[PBEsol] KS2Sc in R-3m: formation energy = -1.82 eV atom⁻¹
[PBEsol] HgMg3Se3Te in P3m1, biaxially strained by -2.4% in the (11-20) plane: E_strain = 5.205 meV atom⁻¹, mean biaxial stress (tension positive) = -1.150 GPa
[TASK] AsCu3Se2Te2 in C2, +3% [001] uniaxial strain, lateral dimensions fixed: electronic DOS in a window of about ±0.2 eV centered on the Fermi energy = 0.288 states/eV per atom
[r2SCAN] Al3Co2Cu in P4/mmm, lattice parameters set to AgCo2Al3 values: mean nearest-neighbour distance = 2.530 angstrom, avg. NN distance at the Cu site (12 neighbors) = 2.757 angstrom
[LDA] SrCa3S4 in P4/mmm (remark: doubtful): electron effective mass m* = 0.39 mₑ
[r²SCANh] GdSiO in C2/m: maximum local spin moment = 6.937 Bohr magnetons
[LDA+SOC] Be5Ti in P6/mmm, lattice parameters set to Be5Hf values: calculated E_gap = 0.00 eV
[PBEsol] NaSrAs in F-43m (remark: doubtful): static ε_r = 10.3
[AM05] BaPd2Sn2 in C2/m: electronic DOS in a window of about ±0.2 eV centered on the Fermi energy = 0.556 states/eV per atom
[vdW-DF3-opt1] AgZnGa6 in P4/mmm, on the lattice of MgZnGa6: electronic DOS in a window of about ±0.2 eV centered on the Fermi energy = 0.370 states/eV per atom
[Stillinger-Weber (force field)] Cd3Se3TeZn in Pm, biaxially strained by -2.4% in the (010) plane: average volume per atom = 27.1 A^3/atom
[HSE06] KCd2BO3BrCl in R3: calculated direct gap E_g,dir = 4.719 eV